DFT results

formula & space group & functional & result \\
\hline
Sr12Mn6O23 & P-1 & HSE & size of the largest magnetic moment inside any manganese atomic sphere 3.17 μ_B \\
PaFe₂AcO₈ & I4̄m2 & HSE & size of the largest magnetic moment inside any iron atomic sphere 3.83 μ_B; size of the largest magnetic moment inside any oxygen atomic sphere 0.14 μ_B \\